Within transition-state theory on HSE06-D3(BJ)//r2SCAN+rVV10, the etch step (*Si)2(*SiH)SiCl + HF(g) → (*Si)2SiClF + *SiH2 (HF breaking the Si-Si dimer bond) on H/Si(100)-(2×1) with H-Si-Si-H dimers (1.18 nm² surface cell) (remark: r2SCAN+rVV10 missed its lab check on barriers) is found to have a log10 of the reaction rate per free site in s⁻¹ from the gas phase at 1 Torr and 25 °C of -20.7, a log10 of the reaction rate per free site in s⁻¹ from the gas phase at 1 Torr and 250 °C of -10.5, a log10 of the reaction rate per free site in s⁻¹ from the gas phase at 1 Torr and 600 °C of -4.9, a log10 of the elementary-step rate constant in s⁻¹ from the adsorbed state at T = 25 °C of -15.6, a log10 of the elementary-step rate constant in s⁻¹ from the adsorbed state at T = 250 °C of -3.5 and a log10 of the elementary-step rate constant in s⁻¹ from the adsorbed state at T = 600 °C of 2.9. Within r2SCAN, an In atom (bonded to 6 O; 3.27 Å from the defect) at interstitial H (charge -1; as a hydroxyl; nearest metals Zn at 2.5 Å, In at 2.7 Å, In at 2.7 Å, In at 2.9 Å and Ga at 3.1 Å) in a-In–Ga–Zn–O with cation ratio In:Ga:Zn = 4:2:3 (remark: such values missed their lab check, which had only other elements; a learned potential made the glass; it may ionize in a larger cell; metals trap two of the electrons, and in HSE06 such forms are almost never as stable as charge +1) is found to have a ¹¹⁵In NQCC (C_Q) of -216 MHz and a quadrupole asymmetry parameter η of 0.66. Within rev-vdW-DF2, sigma-AlTa2 (P42/mnm, No. 136) (remark: not checked against measurements) is found to have a Gibbs free energy of formation at 200 °C (harmonic approximation) of -0.211 eV/atom, a Gibbs free energy of formation at 300 °C (harmonic approximation) of -0.206 eV/atom and a Gibbs free energy of formation at 400 °C (harmonic approximation) of -0.201 eV/atom. Within HSE06 on r2SCAN geometries, an extra Na atom in amorphous Zr2Al2O7 (charge +1, mean over cells) (remark: not checked against measurements; a learned potential made the glass) is found to have an activation barrier for moving 10 Å from the ground-state site of 2.30 eV. Within r2SCAN-D4//ωB97X-D3(BJ), gaseous AlHMe2 (name: hydridodimethylaluminium (DMAH)) (remark: not checked against measurements; the ion is at best metastable) is found to have an EA_ad of 0.17 eV and a VDE (anion) of 0.82 eV. Within ωB97M-V//r2SCAN+rVV10, AsH3 adsorbed on hydroxylated rutile SnO2(110), with 4.7 terminal OH and 4.7 bridging OH per nm² (coverage 0.78 per nm², intact) (remark: not checked against measurements; depends on the slab's thickness) is found to have an adsorption energy (negative if bound) of -0.28 eV. Within rev-vdW-DF2//r2SCAN+rVV10, (2,4-dimethylpentadienyl)(ethylcyclopentadienyl)ruthenium adsorbed on amorphous TiO2 with 4.1 OH per nm² (1.46 nm² cell) (remark: not checked against measurements; one patch of a glass that a learned potential made) is found to have an E_ads of the molecule (negative = bound) of -1.27 eV. Within harmonic transition-state theory on rev-vdW-DF2, the reaction SiH4* + I* → SiH3* + HI* on Si-terminated NbSi2(10-12) (remark: this method missed its lab check on barriers; a lower path, on which other bonds change too, may exist) is found to have a log10 k_fwd (s⁻¹ per site, unit coverages) at 200 °C of -2.8, a log10 k_fwd (s⁻¹ per site, unit coverages) at 300 °C of 0.1, a log10 k_fwd (s⁻¹ per site, unit coverages) at 400 °C of 2.2 and a log10 of the reverse rate constant in s⁻¹ at 300 °C, per site at unit coverages of 10.1. Within r2SCAN, an In atom (bonded to 5 O; 3.91 Å from the defect) at interstitial H (charge -1; as H on metal; nearest metals Zn at 1.6 Å, In at 2.0 Å, Zn at 2.5 Å, Zn at 2.5 Å and Ga at 3.0 Å) in a-InGaZnO4 (remark: such values missed their lab check, which had only other elements; a learned potential made the glass; usually not the lowest form at this charge) is found to have a ¹¹⁵In NQCC (C_Q) of 237 MHz and a quadrupole asymmetry parameter η of 0.72. gaseous Zn(nPr) (name: propylzinc) was studied in ωB97X-D3(BJ), where its Hirshfeld charge on Zn equals 0.20 e, its Hirshfeld charge on the propyl ligand equals -0.20 e, its Hirshfeld atomic spin population of zinc equals 0.71 and its Hirshfeld spin population on the propyl ligand equals 0.29. Within HSE06 on r2SCAN geometries, an O atom (bonded to 2 In and 1 Zn; 3.65 Å from the defect) at an O vacancy (charge +2; the missing O was bonded to 1 In, 1 Ga and 1 Zn; nearest metals Zn at 2.3 Å, Ga at 2.7 Å, In at 3.0 Å, In at 3.1 Å and Ga at 3.4 Å) in a-In–Ga–Zn–O with cation ratio In:Ga:Zn = 2:1:2 (remark: such values missed their lab check; a learned potential made the glass) is found to have a nuclear quadrupole coupling constant C_Q of ¹⁷O of 4.28 MHz. bond scission in Ni(CO)4* to give Ni(CO)3* and CO* on the NiSi(111) slab terminated by Ni and Si and precovered with silicon at 5.2 atoms/nm² (surface cell area 1.16 nm²) was studied in harmonic transition-state theory on rev-vdW-DF2 (remark: this method missed its lab check on clean surfaces' barriers; the barrier may be far too high, as the top wasn't joined to the reactant; no saddle, as the path falls straight to the products), where its log10 of the reverse rate constant in s⁻¹ at 300 °C, per site at unit coverages equals 2.2 and its common logarithm of the reaction probability per molecule striking the surface from the gas at 300 °C equals -2.9. wurtzite Al0.67Sc0.33N with 16.7% La on the cation sublattice ((0001) film, 0% epitaxial strain, one Al24Sc16La8N48 SQS supercell) was studied in r2SCAN (remark: the same calculation in r2SCAN+rVV10 missed its lab check), where its kt^2 equals 12.0 %. Within optB88-vdW//r2SCAN+rVV10, MoOF4 adsorbed on Cu2O(100) surface bearing 5.6 bridging OH groups per nm², representing the native oxide of copper (1.43 nm² supercell) (remark: not checked against measurements; an electron probably moves on adsorption) is found to have an E_ads of the molecule (negative = bound) of -1.52 eV. An O atom (bonded to 2 In, 1 Ga and 1 Zn at 1.99 to 2.20 Å) in amorphous In-Ga-Zn oxide (In:Ga:Zn = 1:1:2) (defect-free, quenched sample 6) was studied in HSE06 on r2SCAN geometries (remark: such values missed their lab check; a learned potential made the glass), where its nuclear quadrupole coupling constant C_Q of ¹⁷O equals -2.86 MHz. Within r2SCAN+rVV10//rev-vdW-DF2, CH2OH* → CHOH* + H* on the Si-terminated NiSi2(111) surface (remark: the same calculation in rev-vdW-DF2 missed its lab check) is found to have an intrinsic activation energy of the surface step, from the adsorbed reactant of 1.58 eV. Within PBEsol, polar Pca2₁ ZrO2 with cation-site fractions of 12.5% Sc and 12.5% Ta (σ = 0, one Zr24Sc4Ta4O64 SQS supercell, coherent polarization reversal with polar/spacer layer exchange) (remark: not checked against measurements; another path to the same state is lower) is found to have a transition-state energy for polarization switching, relative to the initial polar state of 81.4 meV per formula unit. amorphous SiO2 (densified) containing one interstitial Mg atom (defect charge +2, ensemble average over cells) was studied in r2SCAN (remark: the glass is a bond-switching model), where its Bader charge of Mg at the highest-energy point of the migration path equals 1.80 e, its net spin moment at the migration saddle point equals 0 μB, its NN distance of Mg (migration transition state, TS) equals 1.99 Å and its network deformation energy of the glass in the activated state of the diffusion hop equals 1.98 eV. Within ωB97X-D3(BJ), gaseous MoCp2Br (name: bromobis(cyclopentadienyl)molybdenum) is found to have a shortest center-to-ligand Mo-C distance of 2.245 Å, a longest Mo–C distance from the central atom to a ligand of 2.315 Å, a R_Mo–Br of 2.549 Å, a θ(Br-Mo-Cp) of 108 degrees and a Cp–Mo–Cp bond angle of 144 degrees. Tetraisopropoxohafnium adsorbed on a full inhibitor layer of butanethiol (bound by BuSH → C4H9S* + ½ H2; 5.7 per nm²) on clean (0001) facet of Ru (1.57 nm² supercell) was studied in transition-state theory on rev-vdW-DF2//r2SCAN+rVV10 (remark: not checked against measurements; with estimated vibrations), where its log10 k_des (k_des in s⁻¹) for desorption of the intact molecule at 150 °C equals 12.6. the gas-phase reaction AlMe2Cl(PMe3) → AlMe2Cl + PMe3 was studied in CCSD(T)//PBE0-D3(BJ), where its ΔH_diss(298 K) of the bond equals 101.8 kJ mol⁻¹. C_N in c-boron nitride (q = 0, S = 1/2, approximately C_3v symmetry) was studied in DD-PBE0 on HSE06 geometries, where its total net spin on boron atoms equals 0.22 electrons, its total net spin on carbon atoms equals 0.37 electrons and its total net spin on nitrogen atoms equals 0.41 electrons. Within r2SCAN-D4//ωB97X-D3(BJ), O2CH⁻ formation via Co atom loss upon electron attachment to gas-phase Co(O2CH) (remark: not checked against measurements) is found to have a thermodynamic threshold energy at 0 K of 0.47 eV. Te_C in diamond (carbon) (charge state -1, 1 unpaired electron, off-center Te, free-carrier scattering neglected) was studied in HSE06 (partly with r2SCAN force constants) + T-matrix and Boltzmann transport (remark: the same calculation in r2SCAN missed its lab check on dopants that give free carriers; leaves out scattering by the defect's spin or reorientation; from a small supercell, whose images affect the defect strongly), where its concentration of defects at which the phonon thermal conductivity at 300 K falls by 10% equals 6.1e+17 per cm³ and its concentration of defects at which the phonon thermal conductivity at 300 K falls by 50% equals 8.8e+18 per cm³. F⁻ production by DEA to gas-phase CoF4 with CoF3 as the neutral fragment was studied in PBE0-D3(BJ)//ωB97X-D3(BJ) (remark: not checked against measurements), where its thermodynamic threshold energy at 0 K equals -1.51 eV. Within harmonic transition-state theory on rev-vdW-DF2, decomposition of adsorbed Rh(CO)4 to adsorbed Rh(CO)3 and adsorbed CO on the Rh(111) surface (remark: this method missed its lab check on barriers; no saddle, as the path falls straight to the products) is found to have a log10 of the reverse rate constant in s⁻¹ at 300 °C, per site at unit coverages of 7.7. Within r2SCAN+rVV10, an isolated Cu adatom on Cu(111) with 0.25 ML of Pd substituted into the surface layer (remark: not checked against measurements; the added element's arrangement is assumed) is found to have a lowest-barrier direction's hop activation energy of 0.186 eV. Rh_i in 4H-silicon carbide (net magnetization 1 μB (q = +2), 2 μB (q = +1)) was studied in HISS (remark: the spin is unsure), where its generalized coordinate change ΔQ, charge states +2/+1 equals 1.19 amu^½ Å and its maximum displacement of any atom between the q = +2 and q = +1 geometries equals 0.08 Å. An O atom (bonded to 3 Ga at 1.84 to 1.94 Å) in a-In–Ga–Zn–O with cation ratio In:Ga:Zn = 1:3:2 (defect-free quenched configuration #3) was studied in r2SCAN with semicore states (remark: such values missed their lab check; a learned potential made the glass), where its nuclear quadrupole coupling constant C_Q of ¹⁷O equals 4.39 MHz. gallium(III) arsenide (GaAs) (F-43m, No. 216) (under (001)[100] shear, all other stress components relaxed) was studied in r2SCAN, where its shear stress (true) at 21% applied shear strain equals 11.1 GPa, its shear stress (true) at 24.5% applied shear strain equals 12.0 GPa, its shear stress (true) at 28% applied shear strain equals 12.6 GPa, its shear stress (true) at 29.9% applied shear strain equals 12.7 GPa, its shear stress (true) at 31.5% applied shear strain equals 12.7 GPa and its shear stress (true) at 33.2% applied shear strain equals 12.3 GPa. Within ωB97M-V/SMD//B3LYP-D4, the first transition state in the aqueous cleavage of the Si-O bond of Si(CH3)(OH)2-OSiH3 (a cluster model of a low-k organosilicate) by HF with H3O⁺ (3 further explicit waters, etchant at 1 mol/L, its parts already together, associative path; at this point: Si-F forms and 3 H transfers) is found to have a Si-O Wiberg bond order (bond to the leaving group) of 0.75, an IAO charge on the central Si atom of 1.82 e, an IAO charge q(O) of the leaving atom of -1.00 e and a WBI(Si–F, forming) of 0.18. Within ωB97M-V//ωB97X-D3(BJ), the reaction Mo(CO)2(PF3)(g) + e⁻ → Mo(CO)2(g) + PF3⁻(g) (remark: not checked against measurements; a ground state's spin is unsure) is found to have a thermodynamic threshold energy at 0 K of 2.68 eV.